Computed values

At the r2SCAN+rVV10 level, Ru (0001) [P6_3/mmc] grown on Te2O5 (100) [P2_1], lattice match 2 shows a shortest interfacial contact distance of 1.96 Å and an interfacial dipole of -1.92 eV.